Calculated properties

Task: estimate the HSE06 result for a pair made of a substitutional tin atom and nickel at an interstitial site in Si (silicon) (charge +1, spin 1/2, about Cs symmetry, nucleus: Si with 4 Si at 2.34 to 2.36 Å, 4.57 Å from the atom with the most spin, mean of 2 alike) (remark: sensitive to the k-mesh).
Answer: ∫(ρ↑ − ρ↓) dV over the atom's Voronoi cell 0.020 electrons, l = 0 projected spin population in the atom's PAW sphere 0.001 electrons, PAW-sphere p spin population of the atom 0.008 electrons and Nd↑ − Nd↓ in the atom's PAW sphere 0.001 electrons

Task: estimate the HSE06 result for C on Al's site next to La on Al's site in alpha-Al2O3 (R-3c) (charge -2, spin 1/2, about C1 symmetry, nucleus: La with 10 O at 2.13 to 3.09 Å and 1 C at 2.78 Å, part of the defect, 2.78 Å from the atom with the most spin).
Answer: ∫(ρ↑ − ρ↓) dV over the atom's Voronoi cell 0.007 electrons, Nd↑ − Nd↓ in the atom's PAW sphere 0.002 electrons and f-orbital spin population in the atom's PAW sphere 0.003 electrons

Task: estimate the r2SCAN on HSE06 geometries result for Cl on C's site next to P on Si's site in 4H-SiC (P63mc) (4H polytype, charge +1, spin 1/2, on the hexagonal site of C and the hexagonal site of Si, about Cs symmetry, nucleus: P with 3 C at 1.81 Å and 3 Si at 2.47 Å, part of the defect, 4.25 Å from the atom with the most spin).
Answer: ∫(ρ↑ − ρ↓) dV over the atom's Voronoi cell 0.000 electrons

Q: What does r2SCAN on HSE06 geometries give for La on Zr's site next to Ti on Zr's site in monoclinic ZrO2 (P21/c) (charge -2, spin 1/2, about C1 symmetry, nucleus: Ti with 7 O at 1.92 to 2.66 Å, part of the defect and with the most spin)?
A: The ∫(ρ↑ − ρ↓) dV over the atom's Voronoi cell is 0.861 electrons.

Task: estimate the HSE06 result for a pair made of a hafnium atom occupying a lanthanum lattice site and a hafnium atom occupying a lanthanum lattice site in A-lanthanum oxide (charge -1, spin 1/2, about C1 symmetry, nucleus: La with 7 O at 2.35 to 3.13 Å, 3.65 Å from the atom with the most spin) (remark: this charge is never the stable one; the cell is far too small for this state).
Answer: ∫(ρ↑ − ρ↓) dV over the atom's Voronoi cell 0.131 electrons, l = 0 projected spin population in the atom's PAW sphere 0.002 electrons, PAW-sphere p spin population of the atom 0.005 electrons, Nd↑ − Nd↓ in the atom's PAW sphere 0.050 electrons and f-orbital spin population in the atom's PAW sphere 0.014 electrons

Q: What does HSE06 give for cobalt at an interstitial site in zinc blende GeSi (an ordered alloy, charge +1, spin 1, about Td symmetry, nucleus: Si with 4 Ge at 2.40 Å, 4.61 Å from the atom with the most spin, mean of 12 alike)?
A: The ∫(ρ↑ − ρ↓) dV over the atom's Voronoi cell is 0.006 electrons, the l = 0 projected spin population in the atom's PAW sphere is 0.001 electrons and the PAW-sphere p spin population of the atom is 0.003 electrons.

Q: What does r2SCAN on HSE06 geometries give for Si on Y's site next to Zr on Y's site in cubic Y2O3 (Ia-3) (charge +1, spin 1/2, on the Y site with 6 O at a mean 2.28 Å and the Y site with 6 O at a mean 2.28 Å, about C1 symmetry, nucleus: Si with 4 O at 1.66 to 1.69 Å, part of the defect, 3.84 Å from the atom with the most spin) (remark: this charge is never the stable one)?
A: The ∫(ρ↑ − ρ↓) dV over the atom's Voronoi cell is 0.006 electrons.

Task: estimate the PBEsol on HSE06 geometries result for a pair made of a silicon atom occupying a hafnium lattice site and a tungsten atom occupying a hafnium lattice site in HfZrO4 (HZO) (Pc) (polar orthorhombic phase, Hf and Zr in alternate (001) planes, charge -1, spin 3/2, about C1 symmetry, nucleus: Zr with 7 O at 2.06 to 2.30 Å, 3.34 Å from the atom with the most spin).
Answer: ∫(ρ↑ − ρ↓) dV over the atom's Voronoi cell 0.026 electrons

Q: What does DD-PBE0 on HSE06 geometries give for a cobalt atom occupying a silicon lattice site in Si2N2O (disilicon dinitride oxide) (Cmc21) (charge -1, spin 2, about C1 symmetry, nucleus: Si with 1 O at 1.63 Å and 3 N at 1.68 to 1.73 Å, 3.01 Å from the atom with the most spin)?
A: The ∫(ρ↑ − ρ↓) dV over the atom's Voronoi cell is 0.009 electrons.

Q: What does PBEsol on HSE06 geometries give for a pair made of a nitrogen atom occupying an oxygen lattice site and a zirconium atom occupying a hafnium lattice site in monoclinic hafnium oxide (P21/c) (charge +2, spin 1/2, on the O site with 3 Hf at a mean 2.08 Å, about C1 symmetry, nucleus: Hf with 7 O at 2.03 to 2.26 Å, 3.1 Å from the atom with the most spin)?
A: The ∫(ρ↑ − ρ↓) dV over the atom's Voronoi cell is 0.012 electrons.

Task: estimate the r2SCAN on HSE06 geometries result for C on N's site next to Mg on B's site in BN (F-43m) (charge -1, spin 1/2, about C3v symmetry, nucleus: C with 3 B at 1.54 Å and 1 Mg at 1.88 Å, part of the defect and with the most spin).
Answer: ∫(ρ↑ − ρ↓) dV over the atom's Voronoi cell 0.639 electrons

Task: estimate the DD-PBE0 on HSE06 geometries result for a pair made of an yttrium atom occupying a hafnium lattice site and hydrogen at an interstitial site in zircon-type hafnium silicate (charge +1, spin 1/2, about C1 symmetry, nucleus: Y with 8 O at 2.14 to 2.63 Å and 1 H at 2.62 Å, part of the defect, 2.63 Å from the atom with the most spin).
Answer: ∫(ρ↑ − ρ↓) dV over the atom's Voronoi cell 0.001 electrons